Task: estimate the B3LYP-D4/C-PCM with 12 explicit outer waters result for [Pt(H2O)4]²⁺ in aqueous solution (square-planar configuration, multiplicity 1).
Answer: average Pt–Ow bond distance 2.042 angstrom, mean count of donated hydrogen bonds to outer-sphere water 8 and average number of HBs accepted from the outer solvating waters 1.7